r2SCAN gives Rh7Bi4S4 [C2/m] a net magnetic moment μ of 0.00 μB/atom.